First-principles data

We ran HSE06+D3(BJ) on V_O near the a-Al₂O₃/1L-MoS₂ interface (interface 2, depth 6.3 Å into a-Al₂O₃, 3 aluminum neighbors) (remark: one site in one model; a metastable level; includes a wider rearrangement of the stack; not converged with the cell's size; an unsure charge correction; this method missed its lab check) and found that its +1/0 transition energy above the valence-band top of single-layer MoS₂ is 1.99 eV, its adiabatic (+1/0) trap level below the monolayer MoS₂ conduction band is 0.13 eV, its (+1/0) charge transition level above the VBM of amorphous Al₂O₃ is 2.84 eV and its CTL (+1/0) depth below the a-Al₂O₃ CBM is 2.60 eV.